| Formula | Case | Method | Remark | Result |
|---|---|---|---|---|
| B at an Ti site in a-TiN | averaged over the different sites | PBEsol on r²SCAN geometries | not checked against measurements; a learned potential made the glass; some hops differ from the host atom's; sites were chosen for an easy hop of the host's atom | solute–vacancy binding energy for an adjacent Ti vacancy (positive = attraction) 0.49 eV; vacancy-hop activation energy relative to Ti self-diffusion (migration barrier difference minus binding energy) -0.54 eV |
| amorphous mixed oxide of indium, gallium and zinc in the atomic proportions 3:1:1 | In atom (bonded to 5 O at 2.06 to 2.17 Å), non-defective cell, melt-quench realization 4 | DFT (r2SCAN) | such values missed their lab check, which had only other elements; a learned potential made the glass | ¹¹⁵In C_Q 132 MHz; electric-field-gradient (EFG) asymmetry η 0.42 |